Computed values

Calculations on Sn4TeS5 in Cm with rVV10 yield a K0 of 38 GPa.
With PET-OMat-S (machine-learned potential), we obtain for monoclinic Rb6H4IBr in C2/m a K0 of 10 GPa.
Calculations on Ir3PtSn8 in Pm-3m with PBEsol yield a K0 of 127 GPa.
Calculations on Hf3TiMo2Pt2 in I4mm with PBEsol yield a K0 of 190 GPa.
Calculations on tetragonal NbGe2 (niobium digermanide) in I4/mmm with LDA yield a K0 of 164 GPa.
Calculations on rhombohedral NaPbSeCl in R3m with PBEsol yield a K0 of 30 GPa.
Calculations on V2PdCuS4 in P-3m1 with PET-MAD-S 1.6 (machine-learned potential) yield a K0 of 109 GPa.
Calculations on BaRhAg2 in R-3m with MACE-MPA-0 (machine-learned potential) yield a K0 of 49 GPa.
With HSE06, we obtain for TaPt in P4/nmm a K0 of 255 GPa.
With PBEsol, we obtain for Cu2ScAlO4 in R-3m (1 + 1 superlattice) a K0 of 160 GPa.
With PBEsol, we obtain for cubic perovskite CsVF3 a K0 of 77 GPa.
With PBEsol, we obtain for tetragonal ZrGa2Si in P4/mmm a K0 of 109 GPa.
Calculations on monoclinic HfTiWSi6 in P2 with PBEsol yield a K0 of 175 GPa.
Calculations on triclinic CdZnSi2SbP3 in P1 with SevenNet-l3i5 (machine-learned potential) yield a K0 of 64 GPa.
With PET-OMat-S (machine-learned potential), we obtain for ErLuV2O8 in I-4 a K0 of 149 GPa.
With PBEsol, we obtain for tetragonal ordered SrI0.5Br1.5 in P-4m2 a K0 of 29 GPa.